When the step CH3OH* → CH3* + OH* on the (0001) surface of ruthenium precovered with 1.3 PhEt per nm² (1.59 nm² cell, PhEt: ethylbenzene) is calculated with optB88-vdW//rev-vdW-DF2 (remark: not checked against measurements), the reaction energy with each species adsorbed separately is -0.75 eV.
When the reaction O-Si(OEt)3* + OH → O-Si(OEt)2(OCHMe)* + H2O (hydrogen abstraction by a radical; following O-H* + Si(OEt)4 → O-Si(OEt)3* + EtOH; the grafted Si is bonded to one O of the surface) on OH-terminated α-cristobalite SiO2(101) with 4.9 OH nm⁻² as single silanols (1.63 nm² cell) is calculated with RPBE//r²SCAN+rVV10 (remark: not checked against measurements), the E(separated products) − E(separated reactants) is -1.18 eV, the E(adsorbed products before desorption) − E(separated reactants) is -1.51 eV and the desorption energy E_des of the gaseous product is 0.32 eV.
We ran r²SCAN+rVV10//rev-vdW-DF2 on the reaction Ir(EtCp)(chd)* → Ir(cyclo[CH2CHCHCHCHCH])(EtCp)* + H* on Ir(100) (chd: 1,3-cyclohexadiene) (remark: this method puts whole depositions too far uphill; an adsorbed state has a lower form, perhaps behind a barrier; an adsorbate's ring lies on the surface, and has nearly left its metal) and found that its reaction energy with each species adsorbed separately is -4.44 eV.
When Co(CH2CHCH2)(CO)(a) → Co(CH2CHCH2)(a) + CO(a), CoSi2(110), Co/Si termination is calculated with r²SCAN+rVV10//rev-vdW-DF2 (remark: this method puts whole depositions too far uphill), the reaction energy with each species adsorbed separately is -0.98 eV.
We ran RPBE//r²SCAN+rVV10 on the reaction F* + H* → HF(g) (recombinative desorption) at facing atoms of two dimer rows (Ge-F and Ge-H) on otherwise bare Si(001)-(2×1) (2.36 nm² cell) (remark: not checked against measurements; a state with two lone dangling bonds may have a lower, spin-polarized form) and found that its reaction energy including product desorption is 0.72 eV, its reaction energy with products still adsorbed is 0.62 eV and its E_des of the gaseous product is 0.10 eV.
When the ligand transfer F* + MoO2Cl2 → Cl* + MoO2FCl, which hands Cl to a top Zn atom (originally bonded to 4 F and 1 O) on fluorinated w-ZnO(10-10) (11.9 F/nm²) (1.34 nm² cell) is calculated with RPBE//r²SCAN+rVV10 (remark: not checked against measurements; other bonds change too; the surface is metastable, as it has a lower form), the E(separated products) − E(most strongly bound state found) is -0.51 eV.
We ran r²SCAN+rVV10//rev-vdW-DF2 on the reaction Ti(N(CH3)2)3Cp(NH)* → Ti(HN(CH3)2)(N(CH3)2)2CpN* on N/Ti-terminated TiN(100) (remark: this method puts whole depositions too far uphill) and found that its reaction energy with each species adsorbed separately is 0.22 eV.
When the reaction I* + H* → HI(g) (recombinative desorption) at facing atoms of two dimer rows (Ge-I and Sn-H) on otherwise bare Ge(001)-(2×1) (2.56 nm² cell) is calculated with r²SCAN+rVV10 (remark: not checked against measurements), the reaction energy including product desorption is 1.59 eV.
When the reaction SiClN(CH3)2* → SiN(CH3)2* + Cl* on Ni/Si-terminated NiSi(010) (axes b < a < c) is calculated with RPBE//rev-vdW-DF2 (remark: not checked against measurements), the reaction energy with each species adsorbed separately is 0.19 eV.
When the decomposition of surface-bound CH3CH2I to surface-bound CH2CH2I and H on Mo(110) with 3.6 coadsorbed PF3 per nm² (1.12 nm² cell) is calculated with r²SCAN+rVV10//rev-vdW-DF2 (remark: not checked against measurements), the reaction energy with each species adsorbed separately is -0.64 eV.
We ran r²SCAN+rVV10//rev-vdW-DF2 on Al(CH3)3* + NiCl2* → Al(CH3)3Cl* + NiCl* on NiAl(100) (Al termination) (remark: this method puts whole depositions too far uphill; a bond is so stretched that an adsorbate may be little more than its pieces) and found that its reaction energy with each species adsorbed separately is 0.16 eV.
When the reaction Rh(hfac)(CO)2* → Rh(CF3C(O)CC(CF3)O)(CO)2* + H* on Rh(100) (hfac: hexafluoroacetylacetonate) is calculated with optB88-vdW//rev-vdW-DF2 (remark: this method puts whole depositions too far uphill), the reaction energy with each species adsorbed separately is 0.40 eV.
We ran r²SCAN+rVV10//rev-vdW-DF2 on the reaction SiH2SiH2* → 2 SiH2* on Si-terminated HfSi(210) (axes b < c < a) (remark: not checked against measurements) and found that its reaction energy with each species adsorbed separately is 0.34 eV.
When the elementary step CH3NC* → CH2NC* + H* at the Al/Ru-terminated (110) surface of RuAl is calculated with rev-vdW-DF2 (remark: not checked against measurements), the reaction energy with each species adsorbed separately is 0.28 eV.
When Pt(CH2CHCH2)2* + O* -> Pt(CH2CHCH2)(CH2CCH2)* + OH* on Pt (111) is calculated with r²SCAN+rVV10//rev-vdW-DF2 (remark: this method puts whole depositions too far uphill), the reaction energy with each species adsorbed separately is 0.04 eV.
When the reaction H2* → 2 H* on Ni-terminated δ-Ni2Si(100) (axes b < a < c) precovered with 13.4 Si per nm² (1.05 nm² cell) is calculated with optB88-vdW//rev-vdW-DF2 (remark: not checked against measurements; the surface itself rearranges), the reaction energy with each species adsorbed separately is -1.16 eV.